DFT results

With rev-vdW-DF2, we obtain for the reaction Nb(Cp)* → Nb* + (Cp)* on Si-terminated NbSi2(10-12) (remark: a much lower path may exist; DFT didn't follow the whole path) a d_TS(Nb-C), breaking bond of 3.68 Å, a magnitude of the TS imaginary frequency with the slab atoms held fixed of 45 cm⁻¹, a Bader charge on the adsorbate in the transition state (net) of 0.00 e and a zero-point vibrational energy correction to the forward reaction barrier of -0.06 eV.